Simulation summary

## Mo3Rh2Co (P-6m2)
PBEsol+SOC results
calculated band gap Eg: 0.0 eV

## trigonal Ta₄TiCN₄ (#156)
PBEsol+DMFT results
maximum long-time d-shell magnetic moment in the paramagnetic phase: 0.181 μB
largest instantaneous d-shell magnetic moment: 1.427 μB
effective mass enhancement: 1.150